Simulation summary

Formula	Symmetry	System	Functional	Remark	Work function [eV]
FeNb6As2(10-10)	P-62m, No. 189	18.3 Å film	HSE06	-	4.1
CuNi2Sb(110)	Fm-3m, No. 225	4.2 Å film	BLYP	-	4.0
SrPd2Sb	Pnma	(100) surface, 11.6 Å film	PBEsol	-	4.2
MoV(110)	Fd-3m, No. 227	10.8 Å film	mBEEF	-	4.6
Sr2Pd2Ga	Immm	(100) surface, 4.3 Å film	rMGGAC	-	2.4
ZrIr2	I41/amd	(001) surface, 18.5 Å film	HISS	-	4.7
PdYBC	-	(100)-cut slab, about 9 Å thick (on the ordered crystal's own axes), with Cu for the outermost Pd	PBEsol	-	3.5
ordered Ta0.8Nb0.2(001)	I4/m, No. 87	8.2 Å film	HSE06	-	3.6
Ni5Pt2Fe2(001)	C2/m, No. 12	12.5 Å film	PBEsol	-	5.2
ScMnSi	-	(100) film, about 8 Å thick (on the ordered crystal's own axes)	r2SCAN	doubtful	3.8
Al6OsReU4(10-10)	P-3m1, No. 164	9.0 Å film	rVV10	-	3.9
MnCoGe	Pnma	(001) surface, 14.0 Å film	HSE06	-	4.4